Calculated properties

Q: What does r²SCAN give for the recoil ejection of AlCl2 from the surface of initially clean α-Al2O3(0001) after substitution of O by 2 Cl (5.1 nm⁻²) (entire AlCl2 fragment knocked perpendicularly away from the surface, initially held by 2 Al–Cl bonds with its Al atom 1.59 Å lower than the highest atom, lateral cell area 1.37 nm², 0 K)?
A: The mean length of its Al-Cl bonds to the surface before the kick is 2.23 angstrom, the average length of the Al-Cl bonds within the group before the kick is 2.08 angstrom, the Σq_Bader of the group before the kick is 0.80 e, the net atomic charge from Bader analysis of the Al atom about to be kicked is 2.38 e and the mean Bader charge ⟨q_Cl⟩ of its bonding partners before the recoil is -0.82 e.

Q: What does a mean-field microkinetic model on optB88-vdW//rev-vdW-DF2 (worse than guessing on published processes) give for the thermal ALD cycle Rh(CH2CHCH2)(CO)2 / purge / O3 / purge for Rh on Rh(100) (doses: 10 Pa for 2 s then 100 Pa for 10 s, with 5 s purges) (remark: this model missed its lab check; the model has no sink for the precursor's carbon, so any that stays limits growth; saturation is unsure, as dense layers rebuild the surface)?
A: The minimum ALD-window substrate temperature (50–400 °C scanned) is 50 °C.

Task: estimate the r²SCAN result for F on O's site in amorphous InGaZnO4 of low density (5.24 g/cm³) (charge +1, as a fluoride ion, with F bonded to Zn at 2.03 Å, In at 2.17 Å, Zn at 2.20 Å) (remark: a learned potential made the glass).
Answer: highest harmonic LVM wavenumber of the defect in a rigid host 339 cm⁻¹ and Bader effective charge of that F -0.78 e

Q: What does HSE06 ΔSCF on r2SCAN geometries give for an O atom (of a hydroxyl; neighbours In at 2.13 Å (which has 5 O), Zn at 2.25 Å (4 O), In at 2.28 Å (6 O); H at 1.018 Å; 1.02 Å from the defect) at interstitial H (charge +1; as a hydroxyl; nearest metals In at 2.5 Å, In at 2.6 Å, Zn at 2.7 Å, In at 2.8 Å and Zn at 2.9 Å) in amorphous indium-zinc oxide (2:1 In:Zn) (remark: a learned potential made the glass; without the cell's charged background, about 0.2 eV higher per unit of positive charge)?
A: The O 1s binding energy relative to the average for oxygen in the defect-free film is 1.44 eV.

Q: What does LAK on r2SCAN geometries give for a Zn atom (bonded to 4 O at 1.89 to 2.08 Å) in amorphous gallium-zinc oxide (5:1 Ga:Zn) (defect-free, melt-quenched sample 8) (remark: such values missed their lab check; a learned potential made the glass)?
A: The C_Q (e²qQ/h) of ⁶⁷Zn is -26.5 MHz.

Task: estimate the r2SCAN on HSE06 geometries result for Ir on Ga's site in zinc-blende GaAs (F-43m) (charge +1, spin 1/2, about C3v symmetry, nucleus: As with 1 Ir at 2.40 Å and 3 Ga at 2.48 Å, 2.4 Å from the atom with the most spin) (remark: sensitive to the k-mesh; rough, as it's sensitive to the k-mesh; the isotropic part lacks core polarization; in a test radical the isotropic part was over 25% off the all-electron value).
Answer: ⁷⁵As isotropic hfcc 181 MHz and ⁷⁵As anisotropic hyperfine constant b (A∥ = a + 2b) 46.9 MHz

Q: What does r2SCAN+rVV10 give for atomic fluorine adsorbed on suspended monolayer 2H-WSe2 subjected to 4% equibiaxial tension (remark: not checked against measurements)?
A: The E_form (neutral, from F2 gas) is -0.72 eV.

Task: estimate the ωB97M-V/SMD//B3LYP-D4 result for the third TS in the Si-N bond-breaking reaction between HF2⁻(aq) and the SiCN model cluster SiF3-NHSi(CH3)3 (3 further explicit waters, etchant at 1 mol/L, associative path; at this point: Si-O forms).
Answer: Wiberg bond index of the Si–N bond to the leaving group 0.51, IAO atomic charge at the Si centre 2.04 e, leaving N atom charge (IAO) -0.95 e and WBI(Si–O, forming) 0.04

Task: estimate the DD-PBE0 on HSE06 geometries result for the Si_{Ga}-Vac_{Ga} complex in zinc-blende gallium phosphide (charge -1, spin 1/2, about C1 symmetry, nucleus: P with 4 Ga at 2.36 to 2.38 Å, 3.84 Å from the atom with the most spin, the lower in isotropic coupling's size of 2 such).
Answer: site spin magnetisation (Voronoi-cell integration) 0.042 electrons

Task: estimate the r²SCAN result for wurtzite CdSe (P6₃mc) in which 2.78% of the Se sites hold Cl, a dopant density of 4.9×10²⁰ cm⁻³ (periodic doping, neutral charge state, lattice vectors held at pristine r2SCAN+rVV10 values, SOC off) (remark: not checked against measurements).
Answer: doping-induced valence band edge shift (aligned at the host cores) -0.036 eV, spectral weight retained by the valence band edge 94 %, atom-projected weight of Cl at the valence band edge E_V 0.2 %, host-core-aligned shift of the conduction band minimum (CBM) with doping -0.068 eV, unfolded spectral weight of the conduction band minimum 99 % and Cl character at the bottom of the conduction band 0.9 %

Task: estimate the harmonic transition-state theory on RPBE//rev-vdW-DF2 result for the (CH3)3CN dissociation step Mo((CH3)3CN)2(N(CH3)2)2* → Mo((CH3)3CN)(N(CH3)2)2* + (CH3)3CN* on Mo(321), CH3 precoverage 5.4 nm⁻² (slab area 1.67 × 10⁻¹⁴ cm² per cell) (remark: the layer rearranges into a higher form than its reference, and a lower one may exist; an adsorbed state may be short-lived; the barrier may be far too high, as the path may not begin at the reactant's lowest pose; the search may have missed a lower arrangement of the layer; no saddle was found on the path; may be too fast, as any rise to the separated fragments isn't counted; the reactant is unbound in this method, so this means little).
Answer: log10 of the rate constant of the forward reaction in s⁻¹ at 200 °C 0.0, log10 of the rate constant of the forward reaction in s⁻¹ at 300 °C 2.1 and log10 of the rate constant of the forward reaction in s⁻¹ at 400 °C 3.6

Q: What does transition-state theory on rev-vdW-DF2//r2SCAN+rVV10 give for the reaction O-InMe2* + H2O2 → O-InMe(OMe)* + H2O (oxidant's insertion; following O-H* + InMe3 → O-InMe2* + CH4; the grafted In is bonded to one O and one OH of the surface) on α-cristobalite SiO2(101) at a hydroxyl coverage of 4.9 nm⁻² (one OH per silanol Si) (simulation box cross-sectional area: 1.63 nm2) (remark: not checked against measurements; a higher saddle may lie on the way; other bonds change too)?
A: The log10 of the number of barrier crossings per second per free site from the gas at 1 Torr and 100 °C is 0.0, the log10 of the number of barrier crossings per second per free site from the gas at 1 Torr and 200 °C is 0.3, the log10 of the number of barrier crossings per second per free site from the gas at 1 Torr and 300 °C is 0.6, the log10 of the number of barrier crossings per second per free site from the gas at 1 Torr and 400 °C is 0.7, the log10 of the rate constant (s⁻¹) for reaction from the adsorbed state at 100 °C is 2.2 and the log10 of the rate constant (s⁻¹) for reaction from the adsorbed state at 200 °C is 4.6.

Task: estimate the r²SCAN result for the asymmetric 40.5° grain boundary (5 -14 3)/(-5 -13 6) (Σ23) in fcc Al.
Answer: excess volume divided by interface area, δV 0.46 angstrom

Q: What does ωB97M-V/SMD//B3LYP-D4 give for the aqueous oxidation of the Ge-Ge bond of Ge(OH)2F-GeH3 (a cluster model of germanium) by peracetic acid (3 further explicit waters, etchant at 1 mol/L, multistep oxidation) (remark: this method missed its lab check; probably too high, as this functional overestimates saddles with a long O-O bond; ωB97M-V's barriers for Ge and SiGe are far above those from measured etch rates)?
A: The gas-phase electronic contribution to the activation free energy at 25 °C is 12.6 kJ/mol, the solvation part of ΔG_act (continuum model, T = 25 °C) is 31.3 kJ/mol, the contribution of the zero-point energy change to the free energy of activation at 25 °C is 6.6 kJ/mol, the thermal enthalpy part of the Gibbs energy barrier at 25 °C is -1.2 kJ/mol and the entropic contribution (−TΔS‡) to the Gibbs free energy of activation at 25 °C is 59.3 kJ/mol.

Q: What does r2SCAN-D4//ωB97X-D3(BJ) give for the reactant complex of the gas-phase silylation Ir(acac)(CO)2 + Si2Cl6 → Ir(SiCl3)(CO)2 + SiCl3OC(CH3)(CHC(CH3)(O)) (singlet; acac: acetylacetonate) (remark: not checked against measurements)?
A: The 298 K enthalpy referenced to the isolated reactants is -20.1 kJ/mol.

Task: estimate the r2SCAN+rVV10 result for the reaction Al(CH3)3(g) → Al(CH3)2* + CH3* (dissociative adsorption; the two halves go to neighbouring atoms of two dimers in one row) at whichever two nearby dimer atoms give the lowest path (bare Si and bare Si) on adsorbate-free Si(001)-(2 × 1) (simulation box cross-sectional area: 2.36 nm2) (remark: not checked against measurements; a state with two lone dangling bonds may have a lower, spin-polarized form).
Answer: energy of reaction from isolated reactants to product -2.57 eV